DFT results

formula  space group  case  theory  remark  result
Mg₃RuPd₂Sn₃  #189  substitutional Bi impurity at the Sn site, on 1 of 9 sublattice sites  PET-MAD-S 1.6 (machine-learned potential)  -  substitutional energy 0.60 eV
Zr2TaWC4  P2/m  neutral Ta-on-W antisite, 32-atom cell, from the pure elements  PET-MAD-S 1.6 (machine-learned potential)  -  formation energy E_f -1.72 eV
NbSe2Cl2  P-1  sheet, 1 layer  HSE06+D3  -  energy of cleavage 0.20 J m-2
K2TaSnO6  Fm-3m  neutral O interstitial, 30-atom cell, from the pure elements  MACE-MPA-0 (machine-learned potential)  -  formation energy E_f 1.11 eV
MgVGe(100) surface  #129  7.6 Å thick film  PBEsol  -  density of states within about 0.2 eV of the Fermi energy 0.597 states/eV per atom
Zr₄CoGa(101) surface  #124  6.2 Å thick film  r2SCAN+SOC  doubtful: it includes the strain energy of another functional's geometry  E_surf 1.76 J m-2
Pd4AuZn5  P4/mmm  -  PET-OMat-S (machine-learned potential)  -  elastic modulus C44 58.12 GPa; νH 0.368; longitudinal sound velocity vl (polycrystalline) 4.126 km s⁻¹; speed of sound (shear waves, polycrystal) 1.886 km s⁻¹; Debye temperature from elastic wave velocities 257.6 K
SrCuCo₂F₈  #65  -  PBEsol  -  formation energy per atom -2.13 eV atom⁻¹
FeCo2Ni2  R3m  (11-20) surface, 3.7 Å film  LDA  -  calculated Eg 0.00 eV
TaMoReS6  Cm  sheet, 2 layers  HSE06+D3  -  VBM depth below vacuum 5.80 eV
MgCdS2  Pmc21  (110) surface, 14.1 Å film  LDA  doubtful: it includes the strain energy of another functional's geometry  E_surf 0.56 J m-2
BaCaAl₄Se₄Te₄  #21  -  PBEsol  -  highest Γ-point phonon frequency of the simulation cell 395.3 cm⁻¹; reciprocal of the direction-averaged inverse hole effective mass 0.604 m0
Ta3WC2N2  Pmm2  -  N12  -  calculated Eg 0.00 eV
Hf₄Co₇Ge₆  #229  substitutional Sb impurity at the Co site (6-fold site), on 1 of 14 sublattice sites  r2SCAN  -  substitutional energy 4.92 eV
monoclinic In₂Ge₂O₇  -  substitutional Nb impurity at the In site, on 1 of 6 sublattice sites  MACE-MPA-0 (machine-learned potential)  -  substitutional energy -2.01 eV
Co₃Ni₂AgAl₁₅  #8  -  PBEsol  -  density of states within about 0.4 eV of the Fermi energy 0.467 states/eV per atom; spin polarization near the Fermi level -9.98 %; largest on-site spin moment 0.518 μB; mixing energy relative to CoNiAl₅ and CoAgAl₅ in the R3m structure 11.13 meV/atom